Computed values

Calculations on Ga1 Si1 (F-43m) with DFT-r2SCAN (remark: doubtful) yield an E − E(I-4m2) of -42.02 meV/atom.
Calculations on Cd1 Hg1 Se1 Te1 (R3m) with RPBE (remark: doubtful: it includes the strain energy of another functional's geometry) yield an E − E(I-4m2) of 5.97 meV/atom.